Calculated properties

According to DFT-PBEsol, cubic ScZrMo4 (#216) has a lowest zone-center optical phonon frequency (negative if imaginary) of 173.0 cm^-1, an electron-phonon mass enhancement parameter λ of 0.396 and a conduction-electron mean free path at room temperature of 6.651 nm. According to DFT-r2SCAN, YCo2P2 (I4/mmm) (-0.8% biaxial strain in the (100) plane) has a lowest zone-center optical phonon frequency (negative if imaginary) of 167.8 cm^-1.